PBEsol run on lone W adatom on the Ag-alloyed Ru(0001) surface, with Ag in 25% of top-layer sites (remark: the added element's arrangement is assumed) finished: d_min(adatom–Ru) at the lowest-energy adsorption site = 2.33 angstrom, height h at the preferred adsorption site, above the top atom of the clean surface = 1.28 angstrom, Bader charge at the lowest-energy site = 0.49 e, abs(ms) of the adatom from Hirshfeld partitioning, lowest-energy adsorption site = 0.00 μ_B